Simulation summary

formula & case & theory & remark & thermodynamic charge transition level ε(0/-2) referenced to the In$_{0.5}$Ga$_{0.5}$As valence band maximum [eV] \\
\hline
Ga dangling bond (backed by two As and one O) with an added Cl near the Al$_{2}$O$_{3}$/cation-terminated In$_{0.5}$Ga$_{0.5}$As(001) interface & 0.3 Å into the In0.5Ga0.5As from interface 2, the lower cation-terminated (001) face of In0.5Ga0.5As against Al2O3 & r2SCAN & one site in one model; one charge is only metastable; a lower structure may be missing; the passivant also bonds to other atoms; the same calculation in HSE06 missed its lab check & 1.01 \\